Computed values

* Ti3MoC3N (R3m), (11-20) surface, 4.5 Å film: GGA-PBEsol density of states within about 0.2 eV of the Fermi energy 0.463 states/eV per atom